Fe₃Ni₇ (space group C2/m, #12), +4.5% equibiaxial strain in (001) by DFT-PBEsol (remark: doubtful: the average over energy may be far from the value at the Fermi level itself, and can even change the other way) → electronic density of states near the Fermi level (within about 0.2 eV) 0.879 states/eV per atom
CsUZrTe₅ (space group Pmma, #51) by TM → electronic density of states near the Fermi level (within about 0.4 eV) 0.578 states/eV per atom, spin polarisation in the vicinity of the Fermi level 51.37 %, highest spin moment of any atom 2.013 μ_B
4Hb-TaS2 (space group P63/mmc), +1.5% biaxial strain in the (0001) plane, other dimensions held by vdW-DF3-opt1 → electronic density of states near the Fermi level (within about 0.4 eV) 0.545 states/eV per atom, strain-induced change in total energy 6.203 meV atom⁻¹, avg. in-plane stress (+ = tension) 3.555 GPa
MoTi₂NbN₄ (space group R3m, #160) by DFT-PBEsol → heat of formation -1.36 eV/atom
MnRh₂Al₄ (space group P4/mmm, #123) by r²SCAN+SOC → electronic density of states near the Fermi level (within about 0.4 eV) 0.373 states/eV per atom, highest spin moment of any atom 3.241 μ_B, largest orbital moment magnitude on any atom 0.021 μ_B
VRh (space group P4/mmm) by DFT-PBEsol → electronic density of states near the Fermi level (within about 0.2 eV) 1.074 states/eV per atom, Fermi velocity averaged over the Fermi surface 4.438 10⁵ m/s
Co₄Cu₅ (space group I4/mmm, #139) by EAM (force field) → G_Hill 60.55 GPa, aggregate Young's modulus Y (VRH) 157.8 GPa, C11 240.5 GPa, C12 49.95 GPa, C13 112.1 GPa, C33 174.0 GPa
Rh₂RuAl₄ (space group R3m, #160), +1% equibiaxial strain in (0001) by DFT-r2SCAN (remark: doubtful: the average over energy may be far from the value at the Fermi level itself, and can even change the other way) → electronic density of states near the Fermi level (within about 0.2 eV) 0.645 states/eV per atom
Ni₂Mn (space group P3̄m1, #164) by DFT-HSE06 (remark: not the ground state; doubtful: it includes the strain energy of another functional's geometry) → heat of formation 0.05 eV/atom
EuCuSF (space group P4/nmm, #129), -1% axial strain in the [001] direction by DFT-r2SCAN → magnetization M 1.75 μB per atom
Pb₃SeOI₂ (space group Cm, #8) by DFT-r2SCAN → heat of formation -0.85 eV/atom
Zr₂Cu (space group I4/mmm, #139) by DFT-PBEsol → electronic density of states near the Fermi level (within about 0.2 eV) 0.609 states/eV per atom, Fermi velocity averaged over the Fermi surface 4.062 10⁵ m/s